{"compound": "La4PSnTe2", "space_group": "P2/m, no. 10", "system": "neutral P_Te (site 2 of 2), supercell of 32 atoms", "method": "HISS", "density of states N(E) averaged over approximately EF ± 0.4 eV [states/eV per atom]": 0.246}
{"compound": "AgPS", "space_group": "Pnma, no. 62", "system": "Bi_S, substituted fraction x = 1/8", "method": "PBEsol", "substitution energy [eV]": 1.52}
{"compound": "ordered Mg0.4Cd0.2Zn0.4Te", "space_group": "P1, no. 1", "method": "HSE06", "calculated width of the largest electronic gap close to EF [eV]": 2.173, "calculated gap between the highest occupied and lowest unoccupied levels [eV]": 2.173}
{"compound": "silver cadmium gallium oxide (AgCd2GaO4)", "space_group": "I-42m, no. 121", "system": "(100)-oriented surface, 10.2-Å-thick slab", "method": "r2SCAN+D3(BJ)", "remark": "doubtful: it includes the strain energy of another functional's geometry", "surface energy γ [J/m2]": 1.38}
{"compound": "ordered AtBr2.5Cl0.5", "space_group": "Cm, no. 8", "method": "PET-MAD-S 1.6+D3(BJ) (machine-learned potential)", "bulk modulus [GPa]": 12}
{"compound": "Ga6N5Sb", "space_group": "Pm, no. 6", "system": "neutral V_Ga (site 3 of 6), 24-atom supercell, referenced to the pure elements", "method": "PET-MAD-S 1.6 (machine-learned potential)", "E_f [eV]": -0.10}
{"compound": "Ba-Hg compound BaHg2", "space_group": "Imma, no. 74", "system": "(110)-oriented surface, 4.3-Å-thick slab", "method": "WC", "workfunction [eV]": 1.10}
{"compound": "magnesium cadmium sulfide (MgCd2S3)", "system": "(10-10)-cut slab, thickness ≈ 10 Å, indexed as {211} in the underlying cubic cell, Zn substituted for the outermost Cd", "method": "HSE06", "electron affinity χ [eV]": 4.25}
{"compound": "strontium tin telluride (SrSn2Te3)", "space_group": "Pmc2_1, no. 26", "system": "(110)-oriented surface, 12.1-Å-thick slab", "method": "r2SCAN+rVV10", "remark": "doubtful: it includes the strain energy of another functional's geometry", "surface energy γ [J/m2]": 0.45}
{"compound": "ordered Sr0.5Ca1.5Ge", "space_group": "Pmc2_1, no. 26", "method": "r2SCAN", "cell volume per atom [Å^3/atom]": 29.2}
{"compound": "C4NbSi3", "space_group": "Pm, no. 6", "system": "Ge_C (site 1 of 8), substituted fraction x = 1/16", "method": "HSE06", "density of states N(E) averaged over approximately EF ± 0.4 eV [states/eV per atom]": 0.131}
{"compound": "Bi2O2Sr2Te3 (010)", "space_group": "C2/m, no. 12", "system": "8.5-Å-thick slab", "method": "r2SCAN", "ionization energy [eV]": 4.41}
{"compound": "ordered SnS1.6Se0.4", "space_group": "P-3m1, no. 164", "system": "neutral S_Se, 45-atom supercell, referenced to the pure elements", "method": "r2SCAN+D3(BJ)", "E_f [eV]": -0.32}
{"compound": "HfTaW2Si2", "space_group": "Fmm2", "system": "(110) surface, 6.5 Å film", "method": "PBEsol", "density of states N(E) averaged over approximately EF ± 0.2 eV [states/eV per atom]": 0.682}
{"compound": "FePd7", "space_group": "Fm-3m", "system": "Ni substituting for Fe, 1 in 4", "method": "PBEsol", "substitution energy [eV]": 0.43}
{"compound": "ordered In0.5Ga0.5As0.25Sb0.75", "space_group": "Pm, no. 6", "system": "neutral As_i, 32-atom supercell, referenced to the pure elements", "method": "HSE06", "remark": "doubtful: it includes the strain energy of another functional's geometry", "E_f [eV]": 1.48}